Calculated properties

We ran r2SCAN+rVV10 with HSE06 band edges on GeS2(001) (P21/c) covered by Ca3V2O8(100) (C2/m) and found that its valence band offset of Ca3V2O8 with respect to GeS2 is -0.87 eV and its conduction band offset of Ca3V2O8 with respect to GeS2 is 0.67 eV.

We ran HSE on Ge(110) (Fd-3m) covered by AlInAs2(112) (P-4m2) [zincblende (110)], coincidence cell 2 (remark: not checked against measurements) and found that its valence band offset of AlInAs2 with respect to Ge is -0.67 eV and its conduction band offset of AlInAs2 with respect to Ge is 0.03 eV.

When F-43m ZnSe(110) on P-4m2 AlInP2(100) [zincblende (110)] is calculated with r2SCAN+rVV10 (remark: not checked against measurements), the valence band offset of ZnSe with respect to AlInP2 is -0.30 eV and the conduction band offset of ZnSe with respect to AlInP2 is -0.33 eV.

When B6P(01-12) (R-3m) covered by AlInN2(100) (Pmc21) [wurtzite (11-20)] is calculated with r2SCAN+rVV10 with HSE06 band edges, the valence band offset of AlInN2 with respect to B6P is -0.90 eV and the conduction band offset of AlInN2 with respect to B6P is -1.59 eV.

We ran r2SCAN+rVV10 with HSE06 band edges on Y2O3(110) (Ia-3) covered by GeAsSe(001) (Pnna) and found that its valence band offset of GeAsSe with respect to Y2O3 is 0.44 eV and its conduction band offset of GeAsSe with respect to Y2O3 is -2.97 eV.

We ran r2SCAN+rVV10 with HSE06 band edges on SrCaSi(100) (Pnma) covered by BeAl2O4(010) (Pnma) and found that its valence band offset of BeAl2O4 with respect to SrCaSi is -5.24 eV and its conduction band offset of BeAl2O4 with respect to SrCaSi is 2.33 eV.

We ran r2SCAN+rVV10 on ZnGeAs2(110) (I-42d) covered by InGaP2(100) (P-4m2) [zincblende (110)] (remark: not checked against measurements) and found that its valence band offset of InGaP2 with respect to ZnGeAs2 is -0.42 eV and its conduction band offset of InGaP2 with respect to ZnGeAs2 is 0.36 eV.

We ran r2SCAN+rVV10 with HSE06 band edges on Ta2O5(111) (C2/c) covered by Sr2Si(100) (Pnma) and found that its valence band offset of Sr2Si with respect to Ta2O5 is 4.00 eV and its conduction band offset of Sr2Si with respect to Ta2O5 is 0.11 eV.

When Mg2SiO4(100) (Pnma) covered by LiO(10-12) (P63/mmc) is calculated with r2SCAN+rVV10 with HSE06 band edges, the valence band offset of LiO with respect to Mg2SiO4 is 1.63 eV and the conduction band offset of LiO with respect to Mg2SiO4 is -0.79 eV.

When LaAlO3(110) (Pm-3m) covered by Th3N4(01-15) (R-3m) is calculated with r2SCAN+rVV10 with HSE06 band edges, the valence band offset of Th3N4 with respect to LaAlO3 is 2.92 eV and the conduction band offset of Th3N4 with respect to LaAlO3 is 0.28 eV.

When Ia-3 Gd2O3(110) on F-43m ZnTe(110) is calculated with r2SCAN+rVV10 with HSE06 band edges (remark: 4f levels left out), the valence band offset of Gd2O3 with respect to ZnTe is -1.42 eV and the conduction band offset of Gd2O3 with respect to ZnTe is 1.94 eV.

We ran r2SCAN+rVV10 with HSE06 band edges on YVO4(100) (I41/amd) covered by InSe(0001) (P63/mmc) and found that its valence band offset of InSe with respect to YVO4 is 2.99 eV and its conduction band offset of InSe with respect to YVO4 is -0.34 eV.

When Ba2SnO4(001) (I4/mmm) covered by Ga4GeO8(001) (C2/m) is calculated with r2SCAN+rVV10 with HSE06 band edges, the valence band offset of Ga4GeO8 with respect to Ba2SnO4 is -2.12 eV and the conduction band offset of Ga4GeO8 with respect to Ba2SnO4 is -2.30 eV.

When InAs(100) (F-43m) covered by CuInTe2(001) (I-42d), coincidence cell 2 is calculated with r2SCAN+rVV10 with dielectric-dependent hybrid r2SCAN band edges (remark: not checked against measurements), the valence band offset of CuInTe2 with respect to InAs is 0.59 eV and the conduction band offset of CuInTe2 with respect to InAs is 1.08 eV.

We ran r2SCAN+rVV10 with HSE06 band edges on LaCrO3(001) (Pnma) covered by Si(110) (Fd-3m) and found that its valence band offset of Si with respect to LaCrO3 is 2.28 eV and its conduction band offset of Si with respect to LaCrO3 is -1.01 eV.

We ran r2SCAN+rVV10 with HSE06 band edges on C2/c Ta2O5(100) on C2/m MgV2O6(001) and found that its valence band offset of Ta2O5 with respect to MgV2O6 is -0.05 eV and its conduction band offset of Ta2O5 with respect to MgV2O6 is 0.65 eV.

We ran r2SCAN+rVV10 with HSE06 band edges on GaP(110) (F-43m) covered by AgCuS(010) (Cmcm) and found that its valence band offset of AgCuS with respect to GaP is 0.59 eV and its conduction band offset of AgCuS with respect to GaP is -0.50 eV.

We ran r2SCAN+rVV10 with HSE06 band edges on BaTiO3(100) (P4mm) covered by MoS2(0001) (R3m) and found that its valence band offset of MoS2 with respect to BaTiO3 is 1.40 eV and its conduction band offset of MoS2 with respect to BaTiO3 is -0.47 eV.

We ran r2SCAN+rVV10 with HSE06 band edges on InSe(0001) (P-6m2) covered by AlNbO4(001) (C2/m) and found that its valence band offset of AlNbO4 with respect to InSe is -2.92 eV and its conduction band offset of AlNbO4 with respect to InSe is 1.10 eV.

When HfO2(010) (Pbca) covered by Y2MoO6(010) (C2/c) is calculated with r2SCAN+rVV10 with HSE06 band edges, the valence band offset of Y2MoO6 with respect to HfO2 is 0.54 eV and the conduction band offset of Y2MoO6 with respect to HfO2 is -2.14 eV.

We ran r2SCAN+rVV10 with HSE06 band edges on Cu2ZnGeS4(110) (I-42m) covered by AlNbO4(110) (C2/m) and found that its valence band offset of AlNbO4 with respect to Cu2ZnGeS4 is -2.31 eV and its conduction band offset of AlNbO4 with respect to Cu2ZnGeS4 is 1.15 eV.

When AlAs(110) (F-43m) covered by MoS2(0001) (P63/mmc) is calculated with r2SCAN+rVV10 with HSE06 band edges, the valence band offset of MoS2 with respect to AlAs is 0.05 eV and the conduction band offset of MoS2 with respect to AlAs is -0.48 eV.

We ran r2SCAN+rVV10 with HSE06 band edges on CdTe(110) (F-43m) covered by AgInTe2(110) (I-42d) (remark: not checked against measurements) and found that its valence band offset of AgInTe2 with respect to CdTe is 0.27 eV and its conduction band offset of AgInTe2 with respect to CdTe is -0.22 eV.

We ran r2SCAN+rVV10 with HSE06 band edges on Mg2Ge(110) (Fm-3m) covered by Sr2Ta2O7(010) (Cmcm) and found that its valence band offset of Sr2Ta2O7 with respect to Mg2Ge is -4.17 eV and its conduction band offset of Sr2Ta2O7 with respect to Mg2Ge is -0.23 eV.